First-principles data

Q: What does DFT (LDA) give for CaMg (space group Pm3̄m)?
A: The density of states within about 0.2 eV of the Fermi level is 0.904 states/eV per atom, the mean Fermi velocity is 5.088 10⁵ m/s, the shear modulus (Hill average) is 15.10 GPa, the Young's modulus (Hill average) is 38.57 GPa, the elastic constant C11 is 36.55 GPa and the elastic constant C12 is 24.92 GPa.

Task: estimate the optPBE-vdW result for IO₄Sb₂Yb (space group P4/mmm).
Answer: density of states within about 0.2 eV of the Fermi level 0.430 states/eV per atom

Q: What does DFT-HSE06 give for Hf₇Te (space group Fm3̄m)?
A: The density of states within about 0.2 eV of the Fermi level is 0.903 states/eV per atom.

Task: estimate the PBEsol+SOC result for CaMnP₂W (space group I4̄m2).
Answer: density of states within about 0.2 eV of the Fermi level 0.641 states/eV per atom, largest spin moment on one atom 2.296 μB and largest orbital moment on one atom, in size 0.089 μB

Q: What does WC give for Ti3Co5Al2 (space group P4/mmm)?
A: The density of states within about 0.2 eV of the Fermi level is 0.724 states/eV per atom, the spin polarisation near the Fermi level is 12.78 % and the largest spin moment on one atom is 0.886 μB.

Q: What does r²SCAN-L give for BaRhSnSr (space group R3m)?
A: The density of states within about 0.2 eV of the Fermi level is 1.053 states/eV per atom and the mean Fermi velocity is 2.757 10⁵ m/s.

Q: What does MS0 give for Ag₇In₂ (space group P3̄m1)?
A: The density of states within about 0.2 eV of the Fermi level is 0.271 states/eV per atom.

Task: estimate the MS-B86bl result for Fe3Al (space group Fm-3m) (+1.5% uniaxial strain along [110]) (remark: doubtful: the cells may differ in a second way, such as a distortion that only some of them made, so their differences needn't come from the stated change).
Answer: density of states within about 0.2 eV of the Fermi level 0.688 states/eV per atom, mean Fermi velocity 3.254 10⁵ m/s, spin polarisation near the Fermi level -44.12 %, largest spin moment on one atom 2.426 μB, energy relative to the unstrained cell -14.53 meV/atom and uniaxial stress, positive in tension -7.518 GPa
In the lab, unstrained Fe3Al (Fm-3m) shows an ordered moment of 2.14 μB (for Fe, Fe I site).

Q: What does PBEsol+SOC give for PuSi₃ (space group Pm3̄m) (remark: not the ground state; doubtful)?
A: The density of states within about 0.2 eV of the Fermi level is 1.190 states/eV per atom, the largest spin moment on one atom is 3.257 μB and the largest orbital moment on one atom, in size is 1.597 μB.

Task: estimate the DFT-HSE06 result for RuTi₃ (space group Immm).
Answer: density of states within about 0.2 eV of the Fermi level 0.696 states/eV per atom and mean Fermi velocity 3.636 10⁵ m/s

Q: What does DFT-PBEsol give for ordered Ge₀.₅Sn₀.₅Ta₂C₂ (space group I4̄)?
A: The density of states within about 0.2 eV of the Fermi level is 0.559 states/eV per atom.

Q: What does DFT-HSE06 give for Ag₃Ti₂ (space group Cmcm)?
A: The density of states within about 0.2 eV of the Fermi level is 0.429 states/eV per atom, the spin polarisation near the Fermi level is -8.32 % and the largest spin moment on one atom is 1.108 μB.

Q: What does DFT-r2SCAN give for A15 Cr₃Ge ((111) plane strained biaxially by -1.5%) (remark: doubtful: the average over energy may be far from the value at the Fermi level itself, and can even change the other way)?
A: The density of states within about 0.2 eV of the Fermi level is 0.701 states/eV per atom.

Q: What does HSE12 give for AuIn₃Zr₂ (space group R3̄m) (constrained to the Zr₂AuAl₃ lattice)?
A: The density of states within about 0.2 eV of the Fermi level is 0.252 states/eV per atom.

Q: What does DFT-PBEsol give for ordered Hf₀.₅Zr₀.₅IrCoIn (space group P4̄m2) ((001) plane strained biaxially by -1.6%)?
A: The density of states within about 0.2 eV of the Fermi level is 0.483 states/eV per atom, the spin polarisation near the Fermi level is 29.31 %, the largest spin moment on one atom is 0.898 μB, the magnetocrystalline anisotropy (positive for an easy axis) is -0.086 meV/atom, the magnetocrystalline anisotropy per volume (positive for an easy axis) is -0.873 MJ/m³ and the orbital moment of the most magnetic element is 0.019 μB.

Task: estimate the DFT-r2SCAN result for BaIn3 (space group Pm-3m).
Answer: density of states within about 0.2 eV of the Fermi level 0.587 states/eV per atom, shear modulus (Hill average) 22.08 GPa, Young's modulus (Hill average) 54.34 GPa, elastic constant C11 57.58 GPa, elastic constant C12 21.59 GPa and elastic constant C44 25.32 GPa

Q: What does DFT-PBEsol give for Ge₅SiTaTi₂ (space group C2)?
A: The density of states within about 0.2 eV of the Fermi level is 0.322 states/eV per atom.

Q: What does DFT-r2SCAN give for ordered CdSnS₀.₅Te₁.₅ (space group Pmmm)?
A: The density of states within about 0.2 eV of the Fermi level is 0.180 states/eV per atom.

Task: estimate the vdW-DF result for Co₄InNi (space group P6̄m2).
Answer: density of states within about 0.2 eV of the Fermi level 0.933 states/eV per atom, spin polarisation near the Fermi level -62.10 % and largest spin moment on one atom 1.713 μB

Task: estimate the vdW-DF2 result for Mg2ZnSb2 (space group Ibam).
Answer: density of states within about 0.2 eV of the Fermi level 0.180 states/eV per atom

Task: estimate the DFT-r2SCAN result for CuFeGe₂La₂ (space group P6̄m2).
Answer: density of states within about 0.2 eV of the Fermi level 0.403 states/eV per atom, spin polarisation near the Fermi level -70.58 % and largest spin moment on one atom 2.842 μB

Q: What does DFT-r2SCAN give for O₆Pb₂RuTa (space group P4/mmm) ((110) plane strained biaxially by +1%)?
A: The density of states within about 0.2 eV of the Fermi level is 0.212 states/eV per atom, the spin polarisation near the Fermi level is -94.69 %, the largest spin moment on one atom is 0.765 μB, the energy relative to the unstrained cell is 2.181 meV/atom and the mean in-plane stress, positive in tension is 2.833 GPa.

Q: What does HSE03 give for C₂SeSnZr₄ (space group P6̄m2) ((0001) plane strained biaxially by -0.75%)?
A: The density of states within about 0.2 eV of the Fermi level is 0.330 states/eV per atom.

Q: What does vdW-DF3-opt1 give for NiAu3In (space group I4mm) (at 5 GPa)?
A: The density of states within about 0.2 eV of the Fermi level is 0.510 states/eV per atom.